DFT results

r2SCAN meta-GGA gives NiFe₃ (No. 123) a magnitude of the spin polarisation P at the Fermi energy of 64 % and a magnetic energy difference ΔE = E_other − EFM (lowest-energy other order) of 53 meV per magnetic atom.